Compound & Space group & System & Method & Calculated electronic band gap [eV] & lab value \\
\hline
InGa$_{5}$N$_{6}$ & Cm & +1% uniaxial strain along [100] & PBE0@PBE & 3.04 & - \\
KF & Fm-3m & +2.4% biaxial strain in the (001) plane & PBE0@PBE & 8.93 & unstrained KF (rock salt, Fm-3m): band gap 10.8 eV (mostly low-temperature values) \\